Computed values

TiAl3 (titanium trialuminide) [No. 139], interstitial Ar (Ar_i) diffusion, ground state Ar on an Al site with that Al atom ejected, highest saddle for diffusion in the (001) plane, Ar coordinated by 4 Al and 2 Ti, host Al relaxed off lattice sites by r²SCAN => vibrational energy ħω of Ar in the fixed host (lowest of three modes) 20 meV, vibrational energy ħω of Ar in the fixed host (middle of three modes) 23 meV, vibrational energy ħω of Ar in the fixed host (highest of three modes) 36 meV